the first transition state in the aqueous cleavage of the Al-O bond of AlCl2(H2O)-OAl(OH)2(H2O) (a cluster model of Al2O3) by HF with H3O⁺ (3 further explicit waters, etchant at 1 mol/L, its parts already together, a path on which the metal first binds the new group; at this point: Al-F forms and H transfer) was studied in ωB97M-V/SMD//B3LYP-D4, where its Al(central)–O(leaving) Wiberg index equals 0.46, its intrinsic atomic orbital partial charge on the central aluminum atom equals 1.24 e, its IAO partial charge of the leaving oxygen atom equals -0.90 e and its Wiberg index for the partially formed Al-F bond equals 0.14.

transition state 1 of the Al(OH)$_{2}$(H$_{2}$O)-OAl(OH)$_{2}$(H$_{2}$O) + H$_{2}$PO$_{4}$⁻ reaction in water (Al–O scission, cluster model of Al$_{2}$O$_{3}$) (3 further explicit waters, etchant at 1 mol/L, a path on which the metal first binds the new group; at this point: Al-O forms and H transfer) was studied in ωB97M-V/SMD//B3LYP-D4, where its Al(central)–O(leaving) Wiberg index equals 0.41, its intrinsic atomic orbital partial charge on the central aluminum atom equals 1.49 e, its IAO partial charge of the leaving oxygen atom equals -0.89 e and its Wiberg index for the partially formed Al-O bond equals 0.20.